Calculated properties

We ran r²SCAN on PuNi (space group Cmcm, No. 63) and found that its net magnetic moment is 2.77 μB per atom.